First-principles data

formula & space group & theory & atomic volume [Å³/atom] \\
\hline
Ba1 Ga3 Pt1 & I4mm, #107 & r2SCAN & 21.8 \\